Computed values

Within r2SCAN+rVV10, a neutral In atom on Si's site in clean Si(001)-2x1 with its in-plane lattice constant changed by −3.0% (2.22 nm² surface cell) (remark: this method missed its lab check; may include the trapping of the dopant's carrier) is found to have an E_seg(9→1), top layer, negative = favourable of -1.43 eV, an E(layer 2) − E(layer 9) of -0.89 eV, an energy change on moving the atom from the ninth to the third layer, between dimer rows of -0.56 eV, an energy change on moving the atom from the ninth to the third layer, beneath a dimer row of -0.93 eV, an E_seg(9→4), inter-row site, negative = favourable of -0.38 eV and a ΔE(9→6), negative when favorable of -0.08 eV.